Simulation summary

cubic Al1 Co2 Ge1 in Fm-3m, neutral aluminum-on-germanium antisite defect (Al_{Ge}), periodic cell with 32 atoms | optB86b-vdW | density of states within about 0.4 eV of the Fermi energy 0.514 states/eV per atom | spin polarisation in the vicinity of the Fermi level 18.49 % | total magnetization of the cell 8.625 Bohr magnetons | maximum local spin moment 0.575 Bohr magnetons
hexagonal Nb3 S6 Sn1 in P6322, neutral sulfur-on-tin antisite defect (S_{Sn}), periodic cell with 40 atoms | mBEEF | density of states within about 0.4 eV of the Fermi energy 0.436 states/eV per atom
tetragonal Al1 B2 Mg2 Rh5 in P4/mbm, nitrogen-for-boron substitution (N_{B}), 1 of 8 replaced | BEEF-vdW | density of states within about 0.4 eV of the Fermi energy 0.275 states/eV per atom
Fe2Co3 in P-6m2 | DFT-r2SCAN | density of states within about 0.4 eV of the Fermi energy 0.918 states/eV per atom | spin polarisation in the vicinity of the Fermi level -72.60 % | maximum local spin moment 2.718 Bohr magnetons
Hf3Co2Ni2Si5 in Pmm2 | DFT-r2SCAN | density of states within about 0.4 eV of the Fermi energy 0.542 states/eV per atom
tetragonal Hf4 In5 Sc1 in P4/mmm | DFT-PBEsol | density of states within about 0.4 eV of the Fermi energy 0.695 states/eV per atom
trigonal Au1 Ni1 Pd1 Sn2 in P3m1 | DFT-r2SCAN | density of states within about 0.4 eV of the Fermi energy 0.351 states/eV per atom
TaZrS4 in P2/m, neutral Zr vacancy, 24-atom cell | rVV10 | density of states within about 0.4 eV of the Fermi energy 0.138 states/eV per atom
Ag2CuSiS4 in I-4 | DFT (LDA) (remark: doubtful: the average over energy may be far from the value at the Fermi level itself, and can even change the other way) | density of states within about 0.4 eV of the Fermi energy 0.556 states/eV per atom
NbCo9Al2 in P4/mmm, neutral Nb-on-Al antisite, 48-atom cell | DFT-PBEsol | density of states within about 0.4 eV of the Fermi energy 1.313 states/eV per atom | spin polarisation in the vicinity of the Fermi level -49.10 % | total magnetization of the cell 32.87 Bohr magnetons | maximum local spin moment 1.433 Bohr magnetons
cubic W in Im-3m | HSE03 | density of states within about 0.4 eV of the Fermi energy 0.365 states/eV per atom
rhombohedral Hf6 N7 Ti1 in R-3, neutral missing hafnium atom (v_{Hf}), periodic cell with 28 atoms | DFT-HSE06 | density of states within about 0.4 eV of the Fermi energy 0.188 states/eV per atom
orthorhombic Al2 Cd1 Ga2 Li1 Ti2 in Fmm2 | DFT (LDA) | density of states within about 0.4 eV of the Fermi energy 0.394 states/eV per atom
V3C in Pnma | rev-vdW-DF2 | density of states within about 0.4 eV of the Fermi energy 0.828 states/eV per atom
hexagonal Ag1 In1 in P6/mmm, neutral silver-on-indium antisite defect (Ag_{In}) (site 1 of 2), periodic cell with 36 atoms | DFT-r2SCAN | density of states within about 0.4 eV of the Fermi energy 0.335 states/eV per atom
TiMo7 in P4/mmm | DFT-HSE06 | density of states within about 0.4 eV of the Fermi energy 0.420 states/eV per atom
orthorhombic Co3 W2 in Fdd2 | DFT-HSE06 | density of states within about 0.4 eV of the Fermi energy 0.525 states/eV per atom
VBr2I in Cmcm, neutral V vacancy, 32-atom cell | HSE06+D3(BJ) | density of states within about 0.4 eV of the Fermi energy 0.189 states/eV per atom | spin polarisation in the vicinity of the Fermi level 60.53 % | total magnetization of the cell 11 Bohr magnetons | maximum local spin moment 1.951 Bohr magnetons
rhombohedral Bi4 La8 Sb1 Te3 in R-3m | BEEF-vdW | density of states within about 0.4 eV of the Fermi energy 0.577 states/eV per atom
La2PdAs2 in P63/mmc, neutral La-on-Pd antisite, 30-atom cell | r²SCAN+SOC | density of states within about 0.4 eV of the Fermi energy 0.326 states/eV per atom
orthorhombic Co3 Mn2 Si1 in Cmmm, germanium-for-silicon substitution (Ge_{Si}), 1 of 6 replaced | DFT-PBEsol | density of states within about 0.4 eV of the Fermi energy 0.574 states/eV per atom | spin polarisation in the vicinity of the Fermi level 71.72 % | total magnetization of the cell 54.01 Bohr magnetons | maximum local spin moment 3.003 Bohr magnetons
L12 TiPd3 in Pm-3m, scandium-for-titanium substitution (Sc_{Ti}), 1 of 8 replaced | HSE12s (remark: doubtful: the k-mesh, or the interpolation on it, may be too coarse) | density of states within about 0.4 eV of the Fermi energy 0.172 states/eV per atom
monoclinic ordered Ta3.5Nb0.5N3 in C2/m | DFT-HSE06 | density of states within about 0.4 eV of the Fermi energy 0.260 states/eV per atom | ΔH_mix relative to Nb4N3 (I4/mmm) and Ta4N3 (I4/mmm) 1.897 meV atom⁻¹
hexagonal N2 S1 Zr3 in P63/mmc, carbon-for-sulfur substitution (C_{S}), 1 of 6 replaced | DFT-r2SCAN | density of states within about 0.4 eV of the Fermi energy 0.346 states/eV per atom
PdW15 in Cmmm, middle pair | vdW-DF3-opt1 | density of states within about 0.4 eV of the Fermi energy 0.592 states/eV per atom
tetragonal Au1 Ca2 Pt1 in P4/mmm, palladium-for-gold substitution (Pd_{Au}), 1 of 8 replaced | DFT-HSE06 | density of states within about 0.4 eV of the Fermi energy 0.340 states/eV per atom
Ta4AlC3 MAX phase, sodium-for-tantalum substitution (Na_{Ta}) (3-fold site), doped with 3.12% sodium | MGGAC | density of states within about 0.4 eV of the Fermi energy 0.257 states/eV per atom
cubic Co4 Nb1 Ru1 in F-43m, tantalum-for-niobium substitution (Ta_{Nb}), 1 of 4 replaced | MGGAC | density of states within about 0.4 eV of the Fermi energy 0.935 states/eV per atom | spin polarisation in the vicinity of the Fermi level -48.37 % | total magnetization of the cell 29.94 Bohr magnetons | maximum local spin moment 1.852 Bohr magnetons
monoclinic Nb1 S1 Se7 W3 in Pm, neutral missing tungsten atom (v_{W}) (site 3 of 3), periodic cell with 24 atoms | r²SCAN+rVV10 | density of states within about 0.4 eV of the Fermi energy 0.396 states/eV per atom
Hf3TaSe8 in P-3m1 | DFT (LDA) | density of states within about 0.4 eV of the Fermi energy 0.266 states/eV per atom
tetragonal Al1 Pd2 Zr3 in P4/mmm | DFT (LDA) | density of states within about 0.4 eV of the Fermi energy 0.905 states/eV per atom
SrMnP in P4/nmm, Fe substituting for Mn, 1 in 8 | DFT-HSE06 | density of states within about 0.4 eV of the Fermi energy 0.275 states/eV per atom | spin polarisation in the vicinity of the Fermi level -51.74 % | maximum local spin moment 4.287 Bohr magnetons